The Ba–Ti complex (BaHf–TiHf) in baddeleyite-type hafnium(IV) oxide (charge -3, spin 1/2, about C1 symmetry, nucleus: O with 1 Ti at 1.83 Å, 1 Hf at 2.03 Å and 1 Ba at 2.40 Å, 1.83 Å from the atom with the most spin) was studied in r2SCAN on HSE06 geometries, where its quadrupole coupling eQVzz/h of ¹⁷O equals 2.11 MHz and its net spin on the atom (in its Voronoi cell) equals -0.019 electrons. An In atom (bonded to 6 O; to 5 O without the defect; 3.06 Å from the defect) at an O vacancy (charge +2; the missing O was bonded to 2 In and 1 Zn; nearest metals Zn at 2.4 Å, Zn at 2.6 Å, In at 2.7 Å, In at 3.0 Å and In at 3.1 Å) in amorphous In-Ga-Zn oxide (In:Ga:Zn = 2:1:3) was studied in DFT-r2SCAN (remark: such values missed their lab check, which had only other elements; a learned potential made the glass), where its quadrupole coupling C_Q of ¹¹⁵In equals 380 MHz and its field-gradient asymmetry η equals 0.49. Within RPBE on rescaled rev-vdW-DF2 geometries, migration of the Cl atom from a deeper site toward the Si-terminated (011) surface of IrSi (axis setting b < a < c, 1.3 Cl atoms nm⁻², from the most stable site in the 2.15–4.3 Å depth window to that in the 0–2.15 Å window) (remark: not checked against measurements; a whole plane shifted sideways, so it may depend on the slab's size; metastable, as a structure with a displaced host atom lies lower; the saddle leads to a state with a displaced host atom; not the effective barrier, as the route passes a lower minimum that would trap the atom) is found to have an energy of the saddle point relative to the starting site (without zero-point energy) of 1.15 eV. The C–Mg complex (CO–MgAl) in alpha-aluminum(III) oxide (charge -1, spin 1, about C1 symmetry, nucleus: O with 4 Al at 1.85 to 2.00 Å, 2.66 Å from the atom with the most spin) was studied in r2SCAN on HSE06 geometries, where its quadrupole coupling eQVzz/h of ¹⁷O equals 2.51 MHz and its net spin on the atom (in its Voronoi cell) equals 0.045 electrons. Within DFT-r2SCAN, an O atom (bonded to 4 Zn; 2.76 Å from the defect) at interstitial H (charge -1; as H on metal; nearest metals Zn at 1.7 Å, Zn at 1.7 Å, Zn at 2.2 Å, Zn at 2.8 Å and Zn at 3.4 Å) in amorphous Ga-Zn mixed oxide with a molar Ga-to-Zn ratio of 1:5 (remark: not checked against measurements; a learned potential made the glass; usually not the lowest form at this charge; without the cell's charged background, about 0.2 eV higher per unit of positive charge; with the core hole its sign may differ) is found to have an initial-state O 1s binding-energy shift (relative to its element's mean in the defect-free film) of -0.44 eV and an initial-state O 1s binding-energy shift (relative to the same atom without the defect) of -0.34 eV. Within r2SCAN+rVV10, a monolayer of HfOF₂ isostructural with NbOI₂ (initialized with a polar distortion and relaxed) (remark: this method missed its lab check; it has no polar well; another form is lower than the polar one) is found to have a polar displacement of the metals along the metal-oxygen chain axis of 0.000 Å. Within DFT (LDA), perovskite BaTiO3 with 2 K for Ba and 2 Nb for Ti in 8 formula units (one quasi-random cell, stress-free, space group Cm, pseudocubic axes a ≤ b ≤ c) (remark: the same calculation in PBEsol on the r2SCAN+rVV10 structure missed its lab check) is found to have an optical permittivity along a of 6.16, an optical permittivity along b of 6.16 and an optical permittivity along c of 5.87. the reaction Rh(acac)(CO)2(g) + 19/6 O3(g) → Rh(s) + 3 CO2(g) + 4 CO(g) + 7/2 H2O(g) (acac: acetylacetonate) was studied in r2SCAN+rVV10//rev-vdW-DF2 (remark: this method missed its lab check, putting depositions too far uphill), where its electronic reaction energy equals -21.03 eV, its reaction free energy with each gas at 1 bar (200 °C) equals -25.56 eV, its reaction free energy with each gas at 1 bar (300 °C) equals -26.47 eV and its reaction free energy with each gas at 1 bar (400 °C) equals -27.37 eV. Within DFT-r2SCAN, an interstitial Co in OSG (SiCOH) (a quarter of bridging linkages CH₂) (charge state 0, ground-state site in each structural model, averaged over models) (remark: the glass is a bond-switching model) is found to have a Bader charge of Co of 0.95 e and a net spin moment of 3 μB. Within r2SCAN+rVV10 on rescaled PBEsol geometries, the (5 -1 1) surface of Ni [Fm-3m] (unreconstructed, vicinal to (100)) (remark: not checked against measurements) is found to have a surface energy of 2.92 J/m². Within ωB97X-D3(BJ), the entrance-channel complex of the gas-phase Zn(C₂H₅)₂ + NH₂ → Zn(C₂H₄)(C₂H₅) + NH₃ abstraction (spin-1/2 state) is found to have a C-H distance (bond that the reaction breaks) of 1.10 Å, a C-H Mayer bond order (bond that the reaction breaks) of 0.96, a N-H distance (bond that the reaction forms) of 2.96 Å and a N-H Mayer bond order (bond that the reaction forms) of 0.00. An O atom (neighbours In at 2.05 Å (which has 5 O), In at 2.09 Å (6 O), In at 2.10 Å (4 O); 2.18 Å from the defect) at an O vacancy (charge +2; the missing O was bonded to 4 In; nearest metals In at 2.2 Å, In at 2.4 Å, In at 2.7 Å, In at 2.8 Å and In at 3.5 Å) in amorphous oxide with a metal composition of In:Ga:Zn = 10:1:1 was studied in LAK with a full core hole on r2SCAN geometries (remark: such values missed their lab check; a learned potential made the glass), where its shift of the onset of the O K-edge absorption (relative to the same atom without the defect) equals 0.01 eV and its shift of the centroid of the O K-edge absorption (relative to the same atom without the defect) equals 0.01 eV. a free-standing (110)-oriented anatase TiO₂ film (I41/amd, 12 cation layers thick) (adsorbate density 3 H₂O/25 Å² on each face) was studied in LDA on r2SCAN+rVV10 geometries (remark: not checked against measurements; some molecules are loosely bound and turn easily; sensitive to the arrangement of H), where its magnitude of the difference between its faces' vacuum levels equals 0.06 eV. A Cl atom (in AlCl; bonded to Al) of the adsorbed product of the step O-H* + O-AlCl2* → (O)2AlCl* + HCl (earlier: AlCl3 monomer binds at O-H and loses Cl as HCl) on (101) surface of α-cristobalite SiO₂ with a single-silanol density of 4.9 nm⁻² (adsorbed at a surface density of 0.61 × 10¹⁴ per cm²) was studied in HSE06 ΔSCF on r2SCAN+rVV10 geometries (remark: not checked against measurements; the product may have lower forms), where its core-level Cl 2p3/2 binding-energy shift (relative to Cl bonded to Al in gaseous AlCl3) equals -1.48 eV. the gas-phase dissociative electron attachment e⁻ + La(OH)(OiPr)2 → La(OiPr)2 + OH⁻ was studied in B2GP-PLYP-D3(BJ)//ωB97X-D3(BJ) (remark: not checked against measurements), where its thermochemical threshold energy at 0 K equals 3.32 eV. Within PBEsol on HSE06 geometries, Ti-site Os (OsTi) in tetragonal strontium titanium trioxide [I4/mcm, #140] (charge -1, spin 1/2, about C4h symmetry, nucleus: O with 2 Ti at 1.92 to 1.99 Å and 2 Sr at 2.66 to 2.71 Å, 4.4 Å from the atom with the most spin, mean of 8 alike) (remark: some of the distortion may be the host's own) is found to have an isotropic ¹⁷O hyperfine coupling a of -0.19 MHz, an axial ¹⁷O hyperfine coupling b (A∥ = a + 2b) of -0.16 MHz, a quadrupole coupling eQVzz/h of ¹⁷O of -0.54 MHz and a net spin on the atom (in its Voronoi cell) of 0.000 electrons. Within DFT-PBEsol, layered hexagonal phase of GaN with a lutetium cation fraction of 33.3%, constrained to stay flat (in-plane cell vectors of the wurtzite phase's (0001) plane scaled by 0% biaxial strain, one special quasi-random Ga₃₂Lu₁₆N₄₈ cell) (remark: not checked against measurements) is found to have a lattice constant a of 3.359 Å and a lattice constant c of 5.000 Å. B on an interfacial Si site (coincidence interface, Si-terminated NiSi₂(111) / Ta-terminated WC-type TaN(0001)) (Γ = 1/0.88 atoms/nm², 7:12 interface supercell, twisted by 10.9°, TaN lattice strained -1% and -1%) was studied in DFT-r2SCAN (remark: this method missed its lab check; an idealized interface, with no sites tried inside the TaN; the host has moments that may be an artifact; the conductor would break within itself first), where its Rice-Wang change in the work of separation per solute atom (negative if embrittling) (solute on the NiSi2 fracture surface) equals 0.72 eV and its change in the work of separation per area (solute on the NiSi2 fracture surface) equals 0.13 J/m². Within r2SCAN on HSE06 geometries, the Zr–O complex (Zr_La–Oᵢ) in A-type lanthanum sesquioxide (charge +2, spin 1/2, about C1 symmetry, nucleus: La with 8 O at 2.30 to 2.88 Å, 2.88 Å from the atom with the most spin) (remark: the isotropic part lacks core polarization) is found to have an isotropic ¹³⁹La hyperfine coupling a of -12.3 MHz and an axial ¹³⁹La hyperfine coupling b (A∥ = a + 2b) of -1.17 MHz. Within DFT-r2SCAN, indium metal [I4/mmm, #139] (bct, (011)[100] shear, other stress components relaxed) (remark: in r2SCAN the structure is unstable, or nearly so, even before it's strained; so low a stress is rough, and there may be a later peak) is found to have a true shear stress (at 1.4% shear strain) of 0.09 GPa, a true shear stress (at 3.5% shear strain) of 0.20 GPa, a true shear stress (at 5.2% shear strain) of 0.27 GPa, a true shear stress (at 6.1% shear strain) of 0.28 GPa, a true shear stress (at 7% shear strain) of 0.29 GPa and a true shear stress (at 7.4% shear strain) of 0.29 GPa. Within r2SCAN molecular dynamics, the recoil ejection of Al from the surface of bare AlN(10-10) (kick 50° from the outward normal at a random open azimuth to the Al atom, which has 3 Al-N bonds to the surface and lies 0.21 Å below the highest atom, 0.93 nm² cell at 0 K, one trajectory after a recoil of 22.91 eV) is found to have a magnetic moment within the Al's atomic spheres (at 6.52 fs) of 0.00 μB, a magnetic moment within the Al's atomic spheres (at 12.84 fs) of 0.15 μB, a magnetic moment within the Al's atomic spheres (at 19.57 fs) of 0.20 μB, a magnetic moment within the Al's atomic spheres (at 27.65 fs) of 0.08 μB, a magnetic moment within the Al's atomic spheres (at 36.16 fs) of 0.00 μB and a magnetic moment within the Al's atomic spheres (at 46.05 fs) of 0.00 μB. Within ωB97M-V/SMD//B3LYP-D4 with 12 explicit outer waters plus a DLPNO-CCSD(T) correction found without them, the dissociation of aqueous [MoO₂(C₂H₃O₂)(C₂H₄O₂)(OH)(H₂O)] into [MoO₃(C₂H₃O₂)(C₂H₄O₂)]⁻, H⁺ and H₂O (ligand, in any protonation state: acetate) (remark: the same calculation in ωB97M-V/SMD missed its lab check; the method's mean absolute error on like measurements is 1.9 log units) is found to have a pKa at 25 °C of 2.6. Sc on Si's site next to a vacancy of C in 4H-SiC [P63mc] (on the hexagonal site of C and the quasi-cubic site of Si, net spin 1 μB at charge 0 and 0 μB at charge -1) was studied in DD-r2SCAN + one-dimensional multiphonon theory with HSE06 coupling (remark: the spin is unsure; a lower electronic state was found; such values missed their lab check badly, and real capture can be far faster), where its direct multiphonon capture cross-section at 300 K (electron capture at charge 0) equals 5.9e-18 cm². Within RPBE, an isolated Sn adatom on Ir(100) (remark: the same calculation in r2SCAN+rVV10 missed its lab check on metal adatoms) is found to have an adsorption energy from the free atom (negative if bound) of -4.937 eV.